First-principles data

DFT-HSE06 run on Cu1 Ni1 Pt2 in P-1 finished: calculated band gap = 0.00 eV
DFT-r2SCAN run on Al3 As5 In4 N2 in R3m finished: formation energy = -0.27 eV/atom